Simulation summary

[r2SCAN meta-GGA] SrAsPN4 [Cc]: mean distance from the Sr site to its 7 nearest neighbours = 2.732 Å